Calculated properties

CrAu8Ga2 in C2/m by r²SCAN → nearest neighbours (Au–Ga) 2.66 Å, nearest neighbours (Au–Au) 2.84 Å, nearest neighbours (Cr–Au) 2.84 Å